r²SCAN predicts that a (1 1 0) slab of monoclinic Sn$_{3}$Pb$_{3}$SeTe$_{5}$ (P2/m) (3.9 Å thick film) has a surface energy γ of 0.45 J/m2.